Formula; Symmetry; Case; Functional; Lowest optical phonon at the zone centre (negative if imaginary) [cm⁻¹]
Ba2MgCd3Ge4; C222; +1% biaxial strain in the (001) plane; r²SCAN; 40.20